First-principles data

Within HISS, a (100) slab of tetragonal Mo₄Cr₃ (space group I4/mmm) (7.5 Å slab) (remark: doubtful: it includes the strain energy of another functional's geometry) is found to have a surface energy σ of 3.75 J/m^2. The (110) surface of Fr5HF4 (space group I4/m) (13.7 Å film) was studied in HSE06, where its surface energy σ equals 0.16 J/m^2. A (0001) slab of rhombohedral Sn₂Se₃ (space group R3̄c) (9.7 Å slab) was studied in PBEsol, where its surface energy σ equals 0.20 J/m^2. The (010) surface of Ag4CuIn (space group Amm2) (8.8 Å film) was studied in MS-PBEl (remark: doubtful: it includes the strain energy of another functional's geometry), where its surface energy σ equals 0.79 J/m^2. Within LDA, the (001) surface of monoclinic CsSnCl3 (space group P21/c) (23.0 Å film) (remark: doubtful: it includes the strain energy of another functional's geometry) is found to have a surface energy σ of 0.15 J/m^2. The (001) surface of ZrFe4Si2 (space group P42/mnm) (7.3 Å film) was studied in PET-OMat-S (machine-learned potential), where its surface energy σ equals 2.53 J/m^2. Within r2SCAN, a (110) slab of tetragonal Sc₅Co₄Sn (space group P4/mmm) (8.7 Å slab) (remark: doubtful) is found to have a surface energy σ of 1.56 J/m^2. Within r2SCAN, a (010) slab of orthorhombic Cd₃HgSe₄ (space group Pmn2₁) (14.9 Å slab) is found to have a surface energy σ of 0.25 J/m^2. Within PBEsol, a (100) slab of orthorhombic Cu₂SnTe₃ (space group Imm2) (4.3 Å slab) is found to have a surface energy σ of 0.35 J/m^2. The (110) surface of SrZrPt2 (space group P4/mmm) (9.6 Å film) was studied in PET-MAD-S 1.6 (machine-learned potential), where its surface energy σ equals 0.98 J/m^2. Within HISS, a (112̄0) slab of trigonal HfTi₂MoN₄ (space group P3̄m1) (4.4 Å slab) (remark: doubtful: it includes the strain energy of another functional's geometry) is found to have a surface energy σ of 2.75 J/m^2. Within PBEsol, a (001) slab of monoclinic Al₂O₃ (space group P2₁/c) (7.5 Å slab) is found to have a surface energy σ of 1.35 J/m^2. In experiments on Al2O3 (phase not stated), the mean surface energy is 0.905 J/m² (face). Within r2SCAN+rVV10, a (101̄0) slab of hexagonal Sc₂ZrAl₆ (space group P6/mmm) (19.9 Å slab) is found to have a surface energy σ of 1.51 J/m^2. Within HSE06, the (010) surface of NiAu5In4 (space group C2/m) (8.0 Å film) (remark: doubtful: it includes the strain energy of another functional's geometry) is found to have a surface energy σ of 0.69 J/m^2. The (100) surface of KNaNbOF5 (space group P4/nmm) (11.9 Å film) was studied in PBEsol, where its surface energy σ equals 0.23 J/m^2. The (100) surface of MgScHf (space group P4/nmm) (7.9 Å film) was studied in BEEF-vdW (remark: doubtful: it includes the strain energy of another functional's geometry), where its surface energy σ equals 1.44 J/m^2. The (11-20) surface of Mo4C3 (space group R3m) (7.5 Å film) was studied in r2SCAN+SOC (remark: doubtful: it includes the strain energy of another functional's geometry), where its surface energy σ equals 2.69 J/m^2. Within PBEsol, a (010) slab of monoclinic Ag₂Al (space group P2₁/m) (6.0 Å slab) is found to have a surface energy σ of 1.15 J/m^2. A (100) slab of tetragonal MgMo₂Si₂ (space group P4/mbm) (13.2 Å slab) was studied in HSE06 (remark: doubtful: it includes the strain energy of another functional's geometry), where its surface energy σ equals 2.82 J/m^2. Within mBEEF, a (101) slab of tetragonal NbRu₃Ge₂ (space group P4/mmm) (8.6 Å slab) (remark: doubtful: it includes the strain energy of another functional's geometry) is found to have a surface energy σ of 2.05 J/m^2. Within SevenNet-0 (machine-learned potential), a (100) slab of orthorhombic BeZn₂Te₃ (space group Imm2) (4.2 Å slab) is found to have a surface energy σ of 0.20 J/m^2. Within PBEsol, the (10-10) surface of TiPdAl (space group P63/mmc) (3.8 Å film) is found to have a surface energy σ of 2.11 J/m^2. A (110) slab of monoclinic Pt₂Ni₈Ga (space group C2/m) (10.4 Å slab) was studied in HSE06 (remark: doubtful: it includes the strain energy of another functional's geometry), where its surface energy σ equals 1.61 J/m^2. Within mBEEF, a (010) slab of monoclinic Fr₂Zn₂Te₃ (space group C2/m) (8.9 Å slab) (remark: doubtful: it includes the strain energy of another functional's geometry) is found to have a surface energy σ of 0.10 J/m^2. Within r2SCAN, a (112̄0) slab of rhombohedral VB₃ (space group R3̄m) (5.8 Å slab) is found to have a surface energy σ of 3.30 J/m^2. Within PBEsol+D3(BJ), a (100) slab of tetragonal BaAl₂S₄ (space group I422) (7.7 Å slab) (remark: doubtful: it includes the strain energy of another functional's geometry) is found to have a surface energy σ of 0.48 J/m^2. A (001) slab of filled β-Mn-type Mo₃Pt₂N (8.5 Å slab) was studied in r2SCAN+SOC (remark: doubtful: it includes the strain energy of another functional's geometry), where its surface energy σ equals 2.84 J/m^2. Within PBEsol, a (112̄0) slab of hexagonal SrPtZn (space group P6₃/mmc) (6.5 Å slab) is found to have a surface energy σ of 1.00 J/m^2. The (110) surface of HfV2P (space group Cmcm) (12.6 Å film) was studied in r2SCAN+D3(BJ)-ATM (remark: doubtful: it includes the strain energy of another functional's geometry), where its surface energy σ equals 3.06 J/m^2. A (100) slab of tetragonal Ba₂MnO₄ (space group I4/mmm) (9.8 Å slab) was studied in r2SCAN+rVV10 (remark: not the ground state), where its surface energy σ equals 1.25 J/m^2. A (100) slab of monoclinic Pb₂HgS₃ (space group C2/m) (12.0 Å slab) was studied in HISS+SOC (remark: doubtful: it includes the strain energy of another functional's geometry), where its surface energy σ equals 0.19 J/m^2. The (100) surface of TaGa2Al (space group I4/mmm) (15.2 Å film) was studied in optB88-vdW (remark: doubtful: it includes the strain energy of another functional's geometry), where its surface energy σ equals 1.55 J/m^2.